Computed values

At the DFT-PBE level, Ga(Si) in Al2CaSi2 (P-3m1, trigonal) (16.7% Ga-doped) shows a density of states within about 0.4 eV of the Fermi level of 0.221 states/eV per atom. At the DFT-PBE level, the (10-10) surface of WN (P63mc) (5.0 Å film) (remark: doubtful) shows a density of states within about 0.4 eV of the Fermi level of 0.788 states/eV per atom. At the DFT-r2SCAN level, LaAu (Cmcm) shows a density of states within about 0.4 eV of the Fermi level of 0.749 states/eV per atom. According to DFT-PBE, In(Ir) in iridium(IV) oxide (IrO2) (P42/mnm, tetragonal) (1 out of 8) has a density of states within about 0.4 eV of the Fermi level of 0.471 states/eV per atom. At the DFT-PBEsol level, CNTi2 (I41/amd, tetragonal) shows a density of states within about 0.4 eV of the Fermi level of 0.300 states/eV per atom. According to DFT-PBEsol, Cu2Sb (P4/nmm) has a density of states within about 0.4 eV of the Fermi level of 0.295 states/eV per atom. At the PBE+D3(BJ) level, neutral V(Nb) (site 2 of 2) in MoNb2Se8W (Pmm2, orthorhombic) (cell size N_atoms = 24) shows a density of states within about 0.4 eV of the Fermi level of 0.596 states/eV per atom. According to DFT-PBEsol, IrNi4PdSi8Zr2 (Pm, monoclinic) has a density of states within about 0.4 eV of the Fermi level of 0.348 states/eV per atom and an energy of mixing from ZrPdNi2Si4 and ZrIrNi2Si4 in the Pm structure of -9.727 meV/atom.